Simulation summary

## Co on the Cu site at the (112)[1-10] symmetric tilt grain boundary in θ-CuAl2, most stable site, solute coverage of 1 atom per 0.83 nm²
r²SCAN results
solute-to-nearest-Al distance for the Co solute: 2.38 Å
solute-to-nearest-Cu distance for the Co solute: 2.53 Å
site volume of the Co solute from Voronoi tessellation: 11.6 Å³

## Co substituting for Al at the Σ3 (111)[1-10] symmetric tilt grain boundary in CsCl-type RhAl, most stable site, one solute atom per 0.61 nm²
r²SCAN results
solute-to-nearest-Al distance for the Co solute: 2.28 Å
solute-to-nearest-Rh distance for the Co solute: 2.56 Å
Hirshfeld spin moment of the Co solute: 1.98 μB
site volume of the Co solute from Voronoi tessellation: 13.8 Å³

## substitutional Co on the Ni site at the Σ3 (111)[1-10] symmetric tilt grain boundary of CsCl-type NiAl, most stable site, solute coverage of 1 atom per 0.57 nm²
r²SCAN results
solute-to-nearest-Al distance for the Co solute: 2.48 Å
solute-to-nearest-Ni distance for the Co solute: 2.75 Å
Bader charge of solute Co: -1.67 e
Hirshfeld spin moment of the Co solute: 0.99 μB
site volume of the Co solute from Voronoi tessellation: 11.8 Å³